Simulation summary

When TiNi2CuAl2 (Amm2) is calculated with EAM (force field), the softest optical mode frequency at q = 0 (negative if unstable) is -74.01 cm-1.

We ran HSE06+D3(BJ) on TaMoS3Se (Cm) and found that its calculated bandgap energy is 0.00 eV.

When a neutral molybdenum-on-titanium antisite defect ($\mathrm{Mo_{Ti}}$) (10-fold site) in orthorhombic Ti$_3$WMo$_2$B$_4$ (titanium tungsten molybdenum boride) (Amm2) (30-atom cell, from the pure elements) is calculated with OFR2 (remark: doubtful: it includes the strain energy of another functional's geometry), the defect formation enthalpy ΔH$_f$ is 0.13 eV.

We ran DFT-HSE06 on the (110) surface of InGaSb2 (Pmc21) (15.4 Å film) and found that its E$_{vac}$ − E$_{CBM}$ is 3.81 eV.

When a tantalum-on-zinc substitution ($\mathrm{Ta_{Zn}}$) in ilmenite-type zinc metastannate (1 in 8) is calculated with optB88-vdW (remark: doubtful: it includes the strain energy of another functional's geometry), the ΔE$_{sub}$ is -1.83 eV.

When the (100) face of monoclinic Pb$_4$AsI$_5$ (C2/m) (9.6 Å film) is calculated with DFT-PBEsol, the surface energy is 0.07 J m⁻².

We ran DFT-HSE06 on Ba substituting for Rb in Rb2CdFCl3 (Immm) (1 in 10) (remark: doubtful: it includes the strain energy of another functional's geometry) and found that its ΔE$_{sub}$ is -0.60 eV.

We ran rVV10 on the (11$\bar{2}$0) face of hexagonal LiSrP (lithium strontium phosphide) (P6$_3$/mmc) (8.7 Å film) and found that its E$_{vac}$ − E$_{CBM}$ is 2.66 eV.

In the lab, Be12Pd (I4/mmm) shows a = 7.271, c = 4.251 Å (ThMn12 type). When tetragonal intermetallic Be$_{12}$Pd (I4/mmm) is calculated with DFT-r2SCAN, the unit-cell edge length a is 7.258 Å and the cell length c is 4.179 Å.

When the (100) face of tetragonal TiAlN (titanium aluminum nitride) (I$\bar{4}$m2) (4.2 Å film) is calculated with DFT-r2SCAN, the workfunction is 3.30 eV.

We ran rVV10 on monoclinic Sn$_3$PtS$_5$Te$_3$ (Cm) and found that its unit-cell edge length a is 24.88 Å, its lattice parameter b is 3.868 Å and its cell length c is 6.699 Å.

We ran DFT (LDA) on a silver-on-zinc substitution ($\mathrm{Ag_{Zn}}$) (next to 3 In and 6 Sc) in trigonal intermetallic ScZnIn (P31m) (1 in 9) and found that its density of states N(E) averaged over approximately E$_F$ ± 0.4 eV is 0.654 states/eV per atom.

We ran DFT-PBEsol on Mn2Fe3Al3 (Immm) and found that its enthalpy of formation is -0.30 eV atom⁻¹.

We ran DFT-HSE06 on the (100) face of monoclinic Li$_2$MnTeO$_6$ (C2) (4.7 Å film) and found that its calculated bandgap energy is 2.82 eV.

When the (11$\bar{2}$0) face of rhombohedral CrNbCN (R3m) (7.6 Å film) is calculated with HSE12s, the density of states N(E) averaged over approximately E$_F$ ± 0.2 eV is 0.181 states/eV per atom, the spin polarisation near the Fermi level is 24.57 % and the largest local spin magnetic moment μ$_{spin}$ is 2.546 Bohr magnetons.

We ran r2SCAN+rVV10 on orthorhombic ScInTe$_3$ (scandium indium telluride) (Cmc2$_1$) and found that its calculated direct band gap is 0.840 eV.